rhombohedral Nb$_4$Rh (R-3m, no. 166), neutral Nb vacancy (next to 5 Nb and 3 Rh), simulation box of 35 atoms by N12 => density of states within about 0.4 eV of the Fermi level 0.976 states/eV per atom
NbMnCoGa, (110)-cut slab, thickness ~10 Å, Fe replacing the outermost Co atoms by DFT (r2SCAN) => net magnetic moment 0.94 μB/atom